{"compound": "amorphous In-Ga-Zn oxide (In:Ga:Zn = 4:2:3)", "system": "O atom (bonded to 2 In and 2 Zn; 3.50 Å from the defect) at interstitial H (charge -1; as H on metal; nearest metals Zn at 1.7 Å, Zn at 1.8 Å, In at 2.4 Å, In at 3.2 Å and Ga at 3.2 Å)", "method": "HSE06 on r2SCAN geometries", "remark": "such values missed their lab check; a learned potential made the glass; usually not the lowest form at this charge; includes a lasting rearrangement of the glass", "C_Q(¹⁷O) [MHz]": 1.48}
{"compound": "amorphous In-Ga-Zn oxide (In:Ga:Zn = 1:1:2)", "system": "O atom (bonded to 1 In, 1 Ga and 2 Zn; 2.72 Å from the defect) at interstitial H (charge -1; as a hydroxyl; nearest metals In at 2.5 Å, In at 2.6 Å, Zn at 2.6 Å, Zn at 2.8 Å and In at 2.9 Å)", "method": "DFT (r2SCAN)", "remark": "such values missed their lab check; a learned potential made the glass; metals trap two of the electrons, and in HSE06 such forms are almost never as stable as charge +1", "C_Q(¹⁷O) [MHz]": 2.30, "quadrupolar asymmetry parameter η_Q": 0.48}
{"compound": "amorphous In-Ga-Zn oxide (In:Ga:Zn = 1:1:4)", "system": "O atom (neighbours Zn at 1.99 Å (which has 4 O), Zn at 2.00 Å (4 O), Zn at 2.02 Å (3 O), Zn at 2.03 Å (3 O); 1.81 Å from the defect) at an O vacancy holding two H (charge 0; as two H on metals; the missing O was bonded to 4 Zn; nearest metals Zn at 1.9 Å, Zn at 2.0 Å, Zn at 2.1 Å, Zn at 2.1 Å and Zn at 3.7 Å)", "method": "LAK on r2SCAN geometries", "remark": "such values missed their lab check; a learned potential made the glass; includes a lasting rearrangement of the glass", "C_Q(¹⁷O) [MHz]": -2.31, "quadrupolar asymmetry parameter η_Q": 0.07}
{"compound": "a-In–Ga–Zn–O with cation ratio In:Ga:Zn = 3:1:1", "system": "O atom (bonded to 2 In and 2 Zn; 3.83 Å from the defect) at interstitial H (charge -1; as H on metal; nearest metals Ga at 1.7 Å, In at 1.8 Å, Zn at 2.7 Å, In at 3.2 Å and In at 3.3 Å)", "method": "HSE06 on r2SCAN geometries", "remark": "such values missed their lab check; a learned potential made the glass; usually not the lowest form at this charge", "C_Q(¹⁷O) [MHz]": 4.43}
{"compound": "amorphous InGaZnO4", "system": "O atom (bonded to 2 Ga and 1 Zn; 3.84 Å from the defect) at an O vacancy holding one H (charge -1; as H on metal; the missing O was bonded to 3 In and 1 Ga; nearest metals In at 1.6 Å, In at 1.8 Å, In at 2.2 Å, Zn at 3.5 Å and Ga at 3.6 Å)", "method": "DFT (r2SCAN)", "remark": "such values missed their lab check; a learned potential made the glass; metals trap two of the electrons, and in HSE06 such forms are almost never as stable as charge +1", "C_Q(¹⁷O) [MHz]": 6.02, "quadrupolar asymmetry parameter η_Q": 0.03}
{"compound": "amorphous indium gallium oxide with an atomic In:Ga ratio of 1:1", "system": "O atom (bonded to 2 In and 1 Ga; 2.93 Å from the defect) at interstitial H (charge -1; as a hydroxyl; nearest metals Ga at 2.6 Å, In at 2.6 Å, In at 2.6 Å, In at 2.7 Å and In at 3.2 Å)", "method": "LAK on r2SCAN geometries", "remark": "such values missed their lab check; a learned potential made the glass; it may ionize in a larger cell; metals trap two of the electrons, and in HSE06 such forms are almost never as stable as charge +1", "C_Q(¹⁷O) [MHz]": 5.43}
{"compound": "a-In–Ga–Zn–O with cation ratio In:Ga:Zn = 1:3:2", "system": "O atom (bonded to 2 Ga and 1 Zn; to 3 Ga and 1 Zn without the defect; 3.50 Å from the defect) at interstitial H (charge -1; as a hydroxyl; nearest metals Ga at 2.4 Å, Zn at 2.7 Å, Ga at 2.9 Å, In at 3.1 Å and In at 3.2 Å)", "method": "LAK on r2SCAN geometries", "remark": "such values missed their lab check; a learned potential made the glass; metals trap two of the electrons, and in HSE06 such forms are almost never as stable as charge +1; includes a lasting rearrangement of the glass", "C_Q(¹⁷O) [MHz]": 3.35}
{"compound": "amorphous indium zinc oxide with an atomic In:Zn ratio of 1:3", "system": "O atom (bonded to 1 In and 2 Zn; 1.83 Å from the defect) at interstitial H (charge +1; as a hydroxyl; nearest metals Zn at 2.3 Å, In at 2.7 Å, Zn at 2.7 Å, Zn at 2.8 Å and In at 2.8 Å)", "method": "HSE06 on r2SCAN geometries", "remark": "such values missed their lab check; a learned potential made the glass", "C_Q(¹⁷O) [MHz]": 3.92}
{"compound": "a-In–Ga–Zn–O with cation ratio In:Ga:Zn = 1:3:6", "system": "O atom (bonded to 1 In and 2 Zn; to 1 In and 3 Zn without the defect; 3.80 Å from the defect) at interstitial H (charge +1; as a hydroxyl; nearest metals Zn at 2.5 Å, In at 2.5 Å, Zn at 2.8 Å, In at 2.8 Å and Zn at 2.8 Å)", "method": "DFT (r2SCAN)", "remark": "such values missed their lab check; a learned potential made the glass", "C_Q(¹⁷O) [MHz]": 4.63, "quadrupolar asymmetry parameter η_Q": 0.35}
{"compound": "amorphous In-Zn oxide (In:Zn = 1:5)", "system": "O atom (bonded to 4 Zn; 2.92 Å from the defect) at an O vacancy holding one H (charge -1; as H on metal; the missing O was bonded to 4 Zn; nearest metals Zn at 1.8 Å, Zn at 1.9 Å, Zn at 2.2 Å, Zn at 2.8 Å and Zn at 3.4 Å)", "method": "LAK on r2SCAN geometries", "remark": "such values missed their lab check; a learned potential made the glass; it may ionize in a larger cell; metals trap two of the electrons, and in HSE06 such forms are almost never as stable as charge +1", "C_Q(¹⁷O) [MHz]": -2.34}
{"compound": "a-In–Ga–Zn–O with cation ratio In:Ga:Zn = 2:1:2", "system": "O atom (bonded to 3 In and 1 Zn; 2.68 Å from the defect) at an O vacancy holding one H (charge -1; as H on metal; the missing O was bonded to 2 In and 2 Zn; nearest metals Zn at 2.0 Å, In at 2.1 Å, In at 2.3 Å, Zn at 2.4 Å and Ga at 2.7 Å)", "method": "DFT (r2SCAN)", "remark": "such values missed their lab check; a learned potential made the glass; it may ionize in a larger cell; metals trap two of the electrons, and in HSE06 such forms are almost never as stable as charge +1", "C_Q(¹⁷O) [MHz]": -2.69, "quadrupolar asymmetry parameter η_Q": 0.40}
{"compound": "a-Ga₂O₃", "system": "O atom (bonded to 3 Ga; 3.02 Å from the defect) at interstitial H (charge +1; as a hydroxyl; nearest metals Ga at 2.5 Å, Ga at 2.7 Å, Ga at 2.8 Å, Ga at 2.8 Å and Ga at 2.8 Å)", "method": "DFT (r2SCAN)", "remark": "such values missed their lab check; a learned potential made the glass", "C_Q(¹⁷O) [MHz]": 5.68, "quadrupolar asymmetry parameter η_Q": 0.43}
{"compound": "a-In–Ga–Zn–O with cation ratio In:Ga:Zn = 2:1:1", "system": "O atom (bonded to 4 In; 2.72 Å from the defect) at interstitial H (charge -1; as H on metal; nearest metals Zn at 1.6 Å, In at 2.0 Å, In at 2.4 Å, Zn at 2.8 Å and Ga at 3.7 Å)", "method": "HSE06 on r2SCAN geometries", "remark": "such values missed their lab check; a learned potential made the glass; usually not the lowest form at this charge; includes a lasting rearrangement of the glass", "C_Q(¹⁷O) [MHz]": 1.72}
{"compound": "amorphous indium gallium oxide with an atomic In:Ga ratio of 3:1", "system": "O atom (bonded to 4 In; 3.09 Å from the defect) at interstitial H (charge -1; as H on metal; nearest metals Ga at 1.7 Å, In at 1.7 Å, Ga at 2.6 Å, In at 2.9 Å and In at 3.4 Å)", "method": "DFT (r2SCAN)", "remark": "such values missed their lab check; a learned potential made the glass; usually not the lowest form at this charge; includes a lasting rearrangement of the glass", "C_Q(¹⁷O) [MHz]": -2.75, "quadrupolar asymmetry parameter η_Q": 0.35}
{"compound": "amorphous gallium zinc oxide with an atomic Ga:Zn ratio of 2:1", "system": "O atom (bonded to 1 Ga and 2 Zn; 3.99 Å from the defect) at interstitial H (charge -1; as a hydroxyl; nearest metals Ga at 2.5 Å, Ga at 2.5 Å, Zn at 2.9 Å, Ga at 3.0 Å and Ga at 3.2 Å)", "method": "LAK on r2SCAN geometries", "remark": "such values missed their lab check; a learned potential made the glass; metals trap two of the electrons, and in HSE06 such forms are almost never as stable as charge +1; includes a lasting rearrangement of the glass", "C_Q(¹⁷O) [MHz]": 4.69}
{"compound": "a-In–Ga–Zn–O with cation ratio In:Ga:Zn = 4:1:1", "system": "O atom (bonded to 3 In and 1 Zn at 1.97 to 2.16 Å), non-defective cell, melt-quench realization 3", "method": "HSE06 on r2SCAN geometries", "remark": "such values missed their lab check; a learned potential made the glass", "C_Q(¹⁷O) [MHz]": 2.08}